ZrO2 in P42/nmc by PBE => theoretical energy gap 4.0 eV [measured: band gap 5.8 eV (tetragonal)]
(001)-oriented B20 MnGe surface, thickness t = 4.8 Å by PBE => surface energy per unit area 1.2 J/m2
ordered Ge₀.₄Sn₀.₆ in C2/m, monoclinic by r2SCAN => density of electronic states g(E) within roughly 0.4 eV on either side of the Fermi level 0.142 states/eV per atom
ordered Sn₀.₅Si₁.₅GeC in P3m1, trigonal by PET-OMat-S (machine-learned potential) => average volume per atom 17 Å^3/atom